{"formula": "N on O's site near the interface of amorphous HfO2 on amorphous InGaZn4O7", "case": "1.7 Å into the amorphous HfO2 from interface 2, at a site bonded to 3 Hf", "xc": "r²SCAN", "remark": "one site in one model; a metastable level in HSE06; includes a wider rearrangement of the stack; the same calculation in HSE06 missed its lab check", "transition level above valence band of amorphous InGaZn4O7 (0/-1) [eV]": 1.03}